La2Pt2Au [P4/mbm] by r2SCAN meta-GGA -> average volume per atom 23.9 Å³/atom
(010) monoclinic intermetallic TaNbNi2Al4 surface [#8], film thickness 7.5 Å by DFT (PBEsol) -> surface energy per unit area 2.02 J m⁻²